We ran r²SCAN on CaThB8 in Cmmm and found that its unscreened Drude plasma frequency ħω_p is 3.38 eV, its lowest principal unscreened plasma frequency is 2.79 eV, its lowest-energy plasmon is 17.80 eV, its solar absorptance αs (opaque) is 54 %, its T_vis of a 10 nm film is 44 % and its hyperbolic bandwidth is 0.00 eV.
When ScMgPd₂Ga₂ in P3̄m1, #164 is calculated with r²SCAN, the gallium electric field gradient (Vzz) is 12.4 ×10²¹ V/m², the Ga-site field-gradient asymmetry parameter is 0.00, the magnitude of the Ga quadrupole coupling constant is 51.2 MHz and the maximum gallium nuclear quadrupole resonance (NQR) frequency is 25.6 MHz.
We ran r²SCAN on ScPdPtSn in F4̄3m, #216 and found that its calculated E_gap is 0.00 eV.
When MnSbTe3 in Pnma is calculated with HSE, the calculated E_gap is 0.00 eV.
We ran r²SCAN on Fe₂VGa in P4/mmm, #123 and found that its Fe 3d orbital occupancy per atom is 6.9, its Fe 3d-band center vs. EF (occupied states) is -2.17 eV, its V 3d orbital occupancy per atom is 3.9, its V 3d-band center vs. EF (occupied states) is -2.23 eV, its Ga 4s orbital occupancy per atom is 1.1 and its Ga 4s-band center vs. EF (occupied states) is -7.56 eV.
We ran r²SCAN on Ca₂MgIn₂ in C2/m, #12 and found that its calcium 3d density of states at the Fermi energy per eV per calcium atom is 0.42, its indium 5s density of states at the Fermi energy per eV per indium atom is 0.029 and its indium 5p density of states at the Fermi energy per eV per indium atom is 0.75.
We ran r²SCAN on BaScZn₄ in P6/mmm, #191 and found that its CIELAB lightness L* is 74, its CIELAB a* (+ red, − green) is -2, its color parameter b* is 1 and its metric chroma C*ab is 2.
When SrY₂AgAu₂In₃ in Amm2, #38 is calculated with r²SCAN, the interband ε2 at 0.5 eV is 24, the interband ε2 at 0.75 eV is 31, the interband ε2 at 1 eV is 49, the interband ε2 at 1.25 eV is 36, the interband ε2 at 1.5 eV is 27 and the interband ε2 at 2 eV is 19.
When VRu₂Rh₈ in C2/m, #12 is calculated with r²SCAN, the Rh–Rh nearest-neighbor distance is 2.63 Å, the dNN(Ru–Rh) is 2.64 Å and the dNN(V–Rh) is 2.65 Å.
We ran r2SCAN+SOC on C17H26N2O9 in P1 and found that its r2SCAN-calculated gap including spin-orbit effects is 4.68 eV.
We ran r²SCAN on Mg₄Al₃ in P6/mmm, #191 and found that its mean atoms-in-molecules (AIM) basin volume for Mg is 11.4 Å^3 and its mean atoms-in-molecules (AIM) basin volume for Al is 29.7 Å^3.
We ran r²SCAN on CaRhSi₃ in I4mm, #107 and found that its reflectance (λ = 450 nm) is 51 %, its reflectance (λ = 550 nm) is 53 %, its reflectance (λ = 633 nm) is 63 % and its reflectance (λ = 650 nm) is 63 %.